Simulation summary

alpha-Al2O3 in R-3c, complex of Ca at the Al position and H in an interstitial position, charge +1, spin 1/2, about C1 symmetry, nucleus: Ca with 7 O at 2.08 to 2.89 Å and 1 H at 2.15 Å, part of the defect, 3.99 Å from the atom with the most spin by DD-PBE0 on HSE06 geometries → eQV_zz/h for ⁴³Ca -5.73 MHz, atomic spin population (Voronoi partitioning) 0.015 electrons